First-principles data

Task: estimate the r2SCAN+rVV10 result for CsAgBiBr6 (space group C2, monoclinic).
Answer: number of 5p electrons per cesium atom in filled states 6.0, occupied Cs 5p band center relative to the valence band maximum -6.95 eV, number of 4d electrons per silver atom in filled states 9.6, occupied Ag 4d band center relative to the valence band maximum -3.25 eV, number of 6s electrons per bismuth atom in filled states 2.0 and occupied Bi 6s band center relative to the valence band maximum -9.43 eV

Task: estimate the DFT-r2SCAN result for Ag6ZnGa2 (space group C2/m, monoclinic).
Answer: number of 4d electrons per silver atom in filled states 9.8, DOS-weighted average of E − EF over occupied Ag 4d states -5.18 eV, number of 3d electrons per zinc atom in filled states 10, DOS-weighted average of E − EF over occupied Zn 3d states -7.78 eV, number of 4s electrons per gallium atom in filled states 1.4 and DOS-weighted average of E − EF over occupied Ga 4s states -6.48 eV

Q: What does DFT-r2SCAN give for Rb4CaU3O12 (space group Im-3m, cubic)?
A: The number of 2p electrons per oxygen atom in filled states is 4.7 and the occupied O 2p band center relative to the valence band maximum is -1.84 eV.

Task: estimate the DFT-r2SCAN result for Ag3NbS4 (space group Pmn2_1, orthorhombic).
Answer: number of 4d electrons per silver atom in filled states 9.8, occupied Ag 4d band center relative to the valence band maximum -3.27 eV, number of 4d electrons per niobium atom in filled states 3.8, number of 3p electrons per sulfur atom in filled states 4.7 and occupied S 3p band center relative to the valence band maximum -3.09 eV

Task: estimate the DFT-r2SCAN result for Y3Zr4 (space group P6_3/m, hexagonal).
Answer: number of 4d electrons per yttrium atom in filled states 2.1, DOS-weighted average of E − EF over occupied Y 4d states -1.11 eV, number of 4d electrons per zirconium atom in filled states 3.0 and DOS-weighted average of E − EF over occupied Zr 4d states -1.06 eV

Task: estimate the r2SCAN+rVV10 result for C20H10F2N2O2 (space group P-1, triclinic).
Answer: number of 2p electrons per nitrogen atom in filled states 3.5, occupied N 2p band center relative to the valence band maximum -3.61 eV, number of 2p electrons per fluorine atom in filled states 5.3 and occupied F 2p band center relative to the valence band maximum -6.52 eV

Q: What does r2SCAN+rVV10 give for HgSnPo (space group P4/nmm, tetragonal)?
A: The number of 5d electrons per mercury atom in filled states is 10, the DOS-weighted average of E − EF over occupied Hg 5d states is -6.66 eV, the number of 5s electrons per tin atom in filled states is 1.9, the DOS-weighted average of E − EF over occupied Sn 5s states is -6.66 eV, the number of 5p electrons per tin atom in filled states is 2.1 and the DOS-weighted average of E − EF over occupied Sn 5p states is -3.30 eV.

Q: What does DFT-r2SCAN give for Sr2CdRhO6 (space group P2_1/c, monoclinic)?
A: The number of 4d electrons per cadmium atom in filled states is 9.9, the occupied Cd 4d band center relative to the valence band maximum is -6.60 eV, the number of 4d electrons per rhodium atom in filled states is 6.4, the occupied Rh 4d band center relative to the valence band maximum is -4.57 eV, the number of 2p electrons per oxygen atom in filled states is 5.1 and the occupied O 2p band center relative to the valence band maximum is -1.91 eV.

Task: estimate the DFT-r2SCAN result for ZrTi5C6 (space group C2/m, monoclinic).
Answer: number of 4d electrons per zirconium atom in filled states 2.9, number of 3d electrons per titanium atom in filled states 2.7, number of 2p electrons per carbon atom in filled states 3.3 and DOS-weighted average of E − EF over occupied C 2p states -2.94 eV

Q: What does r2SCAN+rVV10 give for C4HN7O3 (space group P2_1/c, monoclinic)?
A: The number of 2p electrons per nitrogen atom in filled states is 2.9 and the occupied N 2p band center relative to the valence band maximum is -4.86 eV.

Q: What does r2SCAN+rVV10 give for SbKr3F11 (space group P-1, triclinic)?
A: The number of 5s electrons per antimony atom in filled states is 0.6, the occupied Sb 5s band center relative to the valence band maximum is -6.92 eV, the number of 5p electrons per antimony atom in filled states is 0.8, the occupied Sb 5p band center relative to the valence band maximum is -3.77 eV, the number of 4p electrons per krypton atom in filled states is 4.8 and the occupied Kr 4p band center relative to the valence band maximum is -3.52 eV.

Q: What does DFT-r2SCAN give for Y2NiGe2 (space group C2/m)?
A: The number of 4d electrons per yttrium atom in filled states is 2.1, the DOS-weighted average of E − EF over occupied Y 4d states is -2.30 eV, the number of 3d electrons per nickel atom in filled states is 8.9, the DOS-weighted average of E − EF over occupied Ni 3d states is -1.90 eV, the number of 4s electrons per germanium atom in filled states is 1.4 and the DOS-weighted average of E − EF over occupied Ge 4s states is -8.85 eV.

Task: estimate the DFT-r2SCAN result for PaSbH2 (space group R-3m).
Answer: number of 6d electrons per protactinium atom in filled states 3.0, number of 5f electrons per protactinium atom in filled states 1.7, occupied Pa 5f band center relative to the valence band maximum -1.40 eV, number of 5s electrons per antimony atom in filled states 1.4, occupied Sb 5s band center relative to the valence band maximum -8.72 eV and number of 5p electrons per antimony atom in filled states 3.2

Task: estimate the DFT-r2SCAN result for Tl2SnO3 (space group Pnma, orthorhombic).
Answer: number of 5p electrons per tin atom in filled states 0.9, occupied Sn 5p band center relative to the valence band maximum -4.35 eV, number of 2p electrons per oxygen atom in filled states 5.0 and occupied O 2p band center relative to the valence band maximum -2.95 eV

Q: What does DFT-r2SCAN give for Mg6PtAg (space group R-3m, rhombohedral)?
A: The number of 5d electrons per platinum atom in filled states is 9.5, the DOS-weighted average of E − EF over occupied Pt 5d states is -3.30 eV, the number of 4d electrons per silver atom in filled states is 9.9 and the DOS-weighted average of E − EF over occupied Ag 4d states is -5.41 eV.

Q: What does r2SCAN+rVV10 give for Rb2Na2P2Se6 (space group C2/m)?
A: The number of 4p electrons per rubidium atom in filled states is 6.0, the occupied Rb 4p band center relative to the valence band maximum is -10.86 eV, the number of 3p electrons per phosphorus atom in filled states is 3.0, the number of 4p electrons per selenium atom in filled states is 4.7 and the occupied Se 4p band center relative to the valence band maximum is -1.74 eV.

Task: estimate the DFT-r2SCAN result for Zr3GaO (space group Cmcm, orthorhombic).
Answer: number of 2p electrons per oxygen atom in filled states 4.8 and DOS-weighted average of E − EF over occupied O 2p states -7.07 eV

Q: What does r2SCAN+rVV10 give for C9H8INO2S (space group P-1, triclinic)?
A: The number of 2p electrons per carbon atom in filled states is 2.7, the occupied C 2p band center relative to the valence band maximum is -4.80 eV, the number of 1s electrons per hydrogen atom in filled states is 0.7, the occupied H 1s band center relative to the valence band maximum is -4.73 eV, the number of 2p electrons per oxygen atom in filled states is 4.5 and the occupied O 2p band center relative to the valence band maximum is -3.84 eV.

Q: What does DFT-r2SCAN give for Ta2NbCr (space group P4/mmm, tetragonal)?
A: The number of 5d electrons per tantalum atom in filled states is 3.9, the DOS-weighted average of E − EF over occupied Ta 5d states is -1.98 eV, the number of 4d electrons per niobium atom in filled states is 4.4, the DOS-weighted average of E − EF over occupied Nb 4d states is -1.84 eV, the number of 3d electrons per chromium atom in filled states is 5.2 and the DOS-weighted average of E − EF over occupied Cr 3d states is -1.49 eV.

Q: What does r2SCAN+rVV10 give for TaPtTe2 (space group P2_1/c, monoclinic)?
A: The number of 5p electrons per tellurium atom in filled states is 4.2 and the DOS-weighted average of E − EF over occupied Te 5p states is -3.87 eV.

Q: What does DFT-r2SCAN give for Ra2ZnTeO6 (space group Fm-3m)?
A: The number of 3d electrons per zinc atom in filled states is 10, the occupied Zn 3d band center relative to the valence band maximum is -4.91 eV, the number of 5s electrons per tellurium atom in filled states is 0.7, the occupied Te 5s band center relative to the valence band maximum is -9.30 eV, the number of 5p electrons per tellurium atom in filled states is 1.3 and the occupied Te 5p band center relative to the valence band maximum is -4.98 eV.

Task: estimate the DFT-r2SCAN result for SrPt2AlSi (space group I-4m2).
Answer: number of 5d electrons per platinum atom in filled states 9.1, DOS-weighted average of E − EF over occupied Pt 5d states -3.93 eV, number of 3p electrons per aluminum atom in filled states 2.2, DOS-weighted average of E − EF over occupied Al 3p states -3.87 eV, number of 3p electrons per silicon atom in filled states 2.9 and DOS-weighted average of E − EF over occupied Si 3p states -4.03 eV

Task: estimate the DFT-r2SCAN result for CoPt6Zn (space group P4/mmm, tetragonal).
Answer: number of 3d electrons per cobalt atom in filled states 7.5, DOS-weighted average of E − EF over occupied Co 3d states -2.95 eV, number of 5d electrons per platinum atom in filled states 9.0, DOS-weighted average of E − EF over occupied Pt 5d states -3.52 eV, number of 3d electrons per zinc atom in filled states 10 and DOS-weighted average of E − EF over occupied Zn 3d states -7.24 eV

Q: What does DFT-r2SCAN give for YPt2In (space group P6_3/mmc, hexagonal)?
A: The number of 4d electrons per yttrium atom in filled states is 2.0, the DOS-weighted average of E − EF over occupied Y 4d states is -2.86 eV, the number of 5d electrons per platinum atom in filled states is 9.0, the DOS-weighted average of E − EF over occupied Pt 5d states is -3.24 eV, the number of 5s electrons per indium atom in filled states is 1.2 and the DOS-weighted average of E − EF over occupied In 5s states is -6.29 eV.

Task: estimate the DFT-r2SCAN result for Pd2Au3In2 (space group C2/m, monoclinic).
Answer: number of 4d electrons per palladium atom in filled states 9.4, DOS-weighted average of E − EF over occupied Pd 4d states -2.76 eV, number of 5d electrons per gold atom in filled states 9.7, DOS-weighted average of E − EF over occupied Au 5d states -4.70 eV, number of 5s electrons per indium atom in filled states 1.2 and DOS-weighted average of E − EF over occupied In 5s states -6.20 eV

Q: What does DFT-r2SCAN give for CaPt2B2C (space group I4/mmm, tetragonal)?
A: The number of 5d electrons per platinum atom in filled states is 8.9, the DOS-weighted average of E − EF over occupied Pt 5d states is -4.36 eV, the number of 2p electrons per boron atom in filled states is 2.6, the DOS-weighted average of E − EF over occupied B 2p states is -5.55 eV, the number of 2p electrons per carbon atom in filled states is 3.6 and the DOS-weighted average of E − EF over occupied C 2p states is -4.00 eV.

Q: What does DFT-r2SCAN give for SnGe4Se5 (space group C2/m, monoclinic)?
A: The number of 5s electrons per tin atom in filled states is 1.9, the DOS-weighted average of E − EF over occupied Sn 5s states is -6.52 eV, the number of 5p electrons per tin atom in filled states is 1.8, the number of 4s electrons per germanium atom in filled states is 1.9, the DOS-weighted average of E − EF over occupied Ge 4s states is -7.72 eV and the number of 4p electrons per germanium atom in filled states is 1.9.

Task: estimate the DFT-r2SCAN result for Y5Si2Bi (space group I4/mcm, tetragonal).
Answer: number of 6p electrons per bismuth atom in filled states 3.8 and DOS-weighted average of E − EF over occupied Bi 6p states -3.07 eV

Task: estimate the r2SCAN+rVV10 result for Ag2CdGeTe2Se2 (space group Fmm2, orthorhombic).
Answer: number of 4p electrons per germanium atom in filled states 2.3, number of 5s electrons per tellurium atom in filled states 1.8, DOS-weighted average of E − EF over occupied Te 5s states -11.46 eV, number of 5p electrons per tellurium atom in filled states 4.6, DOS-weighted average of E − EF over occupied Te 5p states -2.83 eV and number of 4p electrons per selenium atom in filled states 4.7

Task: estimate the r2SCAN+U result for AgCuF3 (space group C2/c, monoclinic).
Answer: number of 4d electrons per silver atom in filled states 10, occupied Ag 4d band center relative to the valence band maximum -0.48 eV, number of 3d electrons per copper atom in filled states 9.1, occupied Cu 3d band center relative to the valence band maximum -3.41 eV, number of 2p electrons per fluorine atom in filled states 5.7 and occupied F 2p band center relative to the valence band maximum -3.74 eV

Q: What does DFT-r2SCAN give for MnFeIrGa (space group F-43m, cubic)?
A: The number of 3d electrons per manganese atom in filled states is 5.6, the DOS-weighted average of E − EF over occupied Mn 3d states is -2.77 eV, the number of 3d electrons per iron atom in filled states is 6.8, the DOS-weighted average of E − EF over occupied Fe 3d states is -2.16 eV, the number of 5d electrons per iridium atom in filled states is 8.1 and the DOS-weighted average of E − EF over occupied Ir 5d states is -3.38 eV.

Task: estimate the r2SCAN+rVV10 result for Na2TlSbS4 (space group P-42_1c, tetragonal).
Answer: number of 3p electrons per sulfur atom in filled states 4.8 and occupied S 3p band center relative to the valence band maximum -1.81 eV